DFT results

r2SCAN run on CoCu2 [I4/mmm], (100) surface, 6.1 Å film finished: calculated E_gap = 0.00 eV
PBE run on In₂Ga [No. 139] finished: calculated E_gap = 0.00 eV
r2SCAN+rVV10 run on Pt2SSe3 [Cm] finished: calculated E_gap = 0.00 eV
revPBE run on RuAl₂, (10-10) film, about 15 Å thick ({211} on the underlying cubic axes), with Ge for the outermost Al finished: calculated E_gap = 0.00 eV